First-principles data

Ba4SeTe3 (space group Cmmm), +1.6% biaxial strain in the (001) plane by HSE06 hybrid DFT → calculated smallest direct gap 2.363 eV
BaLa2Mg3 (space group P4/mmm) by MACE-MPA-0 (machine-learned potential) → volume 34.0 Å³/atom
trigonal BaSi2 (space group P-3m1) by rev-vdW-DF2 → density of states within about 0.4 eV of the Fermi level 0.251 states/eV per atom
Zn4SSe2Te (space group I-42m) by DFT (PBEsol) → lowest optical phonon at the zone centre (negative if imaginary) 66.39 cm⁻¹
Ag4Sb2Sr (space group R-3m), +1% [11-20] uniaxial strain by r2SCAN meta-GGA (remark: without LO-TO splitting) → highest zone-center phonon 140 cm-1
O2SSbZr4 (space group P-6m2), in the Zr4C2SbS lattice by DFT (PBEsol) → calculated band gap 0.00 eV
CuInSn (space group F-43m) by DFT-LDA → formation energy -0.04 eV/atom
GeMg6O8 (space group Fm-3m), (001) plane strained biaxially by -1.5% by r2SCAN meta-GGA → density 4.003 g/cm³, mean distance to the nearest neighbour 1.988 Å, shortest distance from O to its first shell of neighbours 1.898 Å, longest distance from O to its first shell of neighbours 2.120 Å, strain normal to the (001) plane 1.015 %
1T-VSe2 (space group P-3m1), -2% uniaxial strain along [0001] by rVV10 → volume 20.5 Å³/atom
Al2As4In3N (space group R3m) by HISS+SOC → calculated band gap 0.00 eV
Au3Ni (space group I4/mmm) by r2SCAN meta-GGA → resistivity at 300 K 3.4 μΩ cm
LiTa2NbO8 (space group Cm) by r2SCAN meta-GGA → static dielectric constant 22.8
Al4As3In2N3 (space group P3m1) by r2SCAN meta-GGA → volume 17.9 Å³/atom
Al2Ga2N5Sc (space group R3m), (0001) plane strained biaxially by -1% by TASK → calculated smallest direct gap 3.871 eV
Al3In9Ru4 (space group P1) by r2SCAN meta-GGA → longest distance from In to its first shell of neighbours 3.306 Å
Bi2S3 (space group R-3c) by DFT (PBEsol) (remark: without LO-TO splitting) → highest zone-center phonon 284 cm-1